[Stillinger-Weber (force field)] Zn3SeTe2 (space group No. 156) (remark: without LO-TO splitting): maximum zone-center phonon frequency (no LO-TO splitting) = 309 cm^-1
[PET-OMat-S (machine-learned potential)] LaNbCoAu (space group No. 38) (remark: without LO-TO splitting): maximum zone-center phonon frequency (no LO-TO splitting) = 178 cm^-1